DFT results

| formula | space group | method | calculated smallest valence-to-conduction band separation at the same k-point [eV] |
|---|---|---|---|
| InLi7S16Si4Zn4 | No. 3 | HSE06 | 1.61 |